{"compound": "amorphous InGaZnO4 of low density (5.24 g/cm³)", "system": "O atom (bonded to 1 In, 1 Ga and 1 Zn at 1.85 to 2.21 Å), defect-free, quenched sample 1", "method": "r2SCAN with semicore states", "remark": "such values missed their lab check; a learned potential made the glass", "nuclear quadrupole coupling constant C_Q of ¹⁷O [MHz]": 4.97}
{"compound": "single Ta atom on freestanding 1H-WSe₂ monolayer with two adjacent Se column vacancies (four Se atoms missing)", "system": "at the saddle point for penetration through the sheet", "method": "r2SCAN+rVV10", "normal distance to the central plane of the 2D layer [angstrom]": 0.85, "q_Bader(Ta) [e]": 0.89, "Hirshfeld spin moment of Ta [μ_B]": 0.23, "total magnetic moment [μ_B]": 1, "minimum Ta–W distance [angstrom]": 2.47, "minimum Ta–Se distance [angstrom]": 2.68}
{"compound": "bare Ru(0001)", "system": "surface Ru atom (bonded to 9 Ru, and to Cl of the adsorbate; level with the adsorbate-free surface's top heavy atom; one of 3 alike) beside adsorbed atomic Cl, coverage 0.99 per nm²", "method": "r2SCAN+rVV10", "lower end of the Ru–Ru bond-length range [angstrom]": 2.59, "maximum bond distance r_max(Ru–Ru) [angstrom]": 2.73, "Ru–Cl bond length to the adsorbate [angstrom]": 2.47}
{"compound": "SiO₂ on the (0001) and (000-1) surfaces of 4H-SiC", "system": "C atom (bonded to 3 Si at 1.78 to 1.79 Å; 0.0 Å from the defect's centre; 0.8 Å into the 4H-SiC from the interface at the C face (000-1) of 4H-SiC) at a C dangling bond (backed by three Si) (charge -1; 0.8 Å into the 4H-SiC from the interface at the C face (000-1) of 4H-SiC) in a stack", "method": "HSE06 ΔSCF", "remark": "atoms' shifts narrowly missed their lab check; one small model of the interface", "C 1s core-level shift relative to the mean binding energy inside defect-free 4H-SiC [eV]": -2.24}